DFT results

At the MS2 level, tetragonal Ti2VSi2 (#127) (+1% uniaxial strain along [110]) shows a density of states within about 0.2 eV of the Fermi level of 0.524 states/eV per atom.

At the LDA level, trigonal Rb2La2SSe3 (#156) shows a computed band gap of 2.19 eV.

According to SOGGA, Zr4Mo (C2/m) (on the lattice of Ta4Mo) has a density of states within about 0.2 eV of the Fermi level of 1.150 states/eV per atom.

According to r²SCAN, Fe6Al3VSi2 (Cmmm) has a lattice constant a of 3.944 Å, a lattice constant b of 11.83 Å, a lattice constant c of 5.638 Å, a density of 6.605 g/cm³, a mean distance to the nearest neighbour of 2.392 Å and a shortest distance from Al to its first shell of neighbours of 2.445 Å.